Computed values

crystal & space group & functional & plasma frequency [eV] & square root of the mean-square Fermi velocity [×10⁵ m/s] & electrical resistivity times electron MFP [×10⁻¹⁶ Ω m²] & minimum plasma energy ħω_p [eV] & highest plasma frequency ω$_p$ in any direction [eV] & ρ × λ (best axis) [×10⁻¹⁶ Ω m²] \\
\hline
CaLa$_3$S$_4$ & Cmmm & r2SCAN & 3.96 & 5.85 & 19.2 & 3.76 & 4.28 & 17.3 \\
Ni$_4$CuZn & Cmmm & r2SCAN & 3.89 & 2.06 & 9.28 & 3.30 & 4.18 & 7.92 \\